LDA run on Bi2S2Te in R3m, Ti substituting for Bi (next to 3 S and 3 Te), 1 in 14 (remark: doubtful: the moment doesn't fit the electron count, so bands are partly filled on this k-mesh) finished: net spin moment of the cell = 0.501 μB, largest spin moment on one atom = 0.355 μB
WC run on Ti2Cu3Al in #194, Ga_{Al} center, 1 in 6 (remark: doubtful: it includes the strain energy of another functional's geometry) finished: substitution energy = 0.0 eV
LDA run on Ba2PN3 in #2, (001) surface, 12.5 Å film (remark: doubtful: it includes the strain energy of another functional's geometry) finished: surface energy = 1.1 J/m²
r2SCAN+D3(BJ) run on NbCoTe2 in #156, free-standing 2D crystal, 1 layer finished: mean distance to the nearest neighbour = 2.496 Å, height between the outermost atoms = 3.679 Å, lattice constant a = 3.993 Å
HSE06 run on LaBiO2Te in P21/m finished: volume = 23 Å³ per atom
PBEsol run on face-centered cubic Ir, Er at a substitutional site, 1 out of 27 finished: density of states within about 0.4 eV of the Fermi level = 1.089 states/eV per atom, spin polarisation near the Fermi level = -14.74 %, largest spin moment on one atom = 2.765 μB
r2SCAN+rVV10 run on Na3CrH6 in R-3, Mn substituting for Cr, 1 in 7 finished: net spin moment of the cell = 20 μB, largest spin moment on one atom = 2.278 μB
r²SCAN run on Zn3SSe2 in I-4m2, (100) surface, 7.8 Å film finished: surface energy = 0.4 J/m²
AM05 run on Zr4CO in Pnc2, neutral Zr vacancy (next to 2 C and 1 O), 24-atom cell, from the pure elements (remark: doubtful: it includes the strain energy of another functional's geometry) finished: defect formation energy = 4.3 eV
SevenNet-l3i5+D3(BJ) (machine-learned potential) run on Ba2Ag4Sn2SeS5Te2 in P1 finished: transverse speed of sound in a polycrystal = 1.399 km/s, elastic Debye temperature = 156.9 K
r2SCAN+D3(BJ) run on Sc4AgZnGa2 in #166, Ta_{Sc} center (8-fold site), 1 in 16 finished: density of states within about 0.4 eV of the Fermi level = 0.634 states/eV per atom
HSE06 run on ZrCo2P2 in I4/mmm, (100) surface, 7.3 Å film finished: density of states within about 0.2 eV of the Fermi level = 0.299 states/eV per atom, spin polarisation near the Fermi level = -6.43 %, largest spin moment on one atom = 1.286 μB
rev-vdW-DF2 run on Sc3Bi2Se in #12 finished: density of states within about 0.4 eV of the Fermi level = 0.479 states/eV per atom
LDA run on fluorite-type PtSn2, Cr_{Pt} center, 1 in 8 finished: density of states within about 0.4 eV of the Fermi level = 0.361 states/eV per atom, net spin moment of the cell = 2.711 μB, largest spin moment on one atom = 2.291 μB
r²SCAN run on silver aluminium telluride in #122, P_{Ag} center, 1 in 8 finished: substitution energy = 2.5 eV
r2SCAN+rVV10 run on TaMn4Al3 in P4/mmm finished: energy of formation = -0.2 eV per atom
HSE06 run on FeCoHfSi2 in #119, V_{Fe}[0] center, 25-atom cell finished: density of states within about 0.4 eV of the Fermi level = 0.294 states/eV per atom
r²SCAN run on Ta3Cu2AuZn6 in #65 finished: mean distance from Au to its 12 nearest neighbours = 2.711 Å
HSE06 run on Nb5Cr4Fe in #123, (101) surface, 6.0 Å film finished: work function = 3.9 eV
HSE06 run on Mg2RhAl4Ge2 in #12, Rh_{Ge}[0] center, 36-atom cell finished: density of states within about 0.4 eV of the Fermi level = 0.182 states/eV per atom
HSE12s run on Ti3Ge in #63, (010) surface, 9.1 Å film (remark: doubtful: it includes the strain energy of another functional's geometry) finished: surface energy = 1.9 J/m²
r²SCAN run on KAgCl3 in #15 finished: lattice constant a = 15.70 Å, lattice constant b = 4.284 Å, lattice constant c = 9.865 Å
LDA run on In3GaBi4 in #215, Sn_{Ga} center, 1 in 4 finished: density of states within about 0.4 eV of the Fermi level = 0.473 states/eV per atom
PBEsol run on La3FeGa3Ge2 in #157, La_{i}[0] center, 27-atom cell, from the pure elements (remark: doubtful: the cells may be in different spin or electronic states, so their differences needn't come from the stated change) finished: defect formation energy = 2.2 eV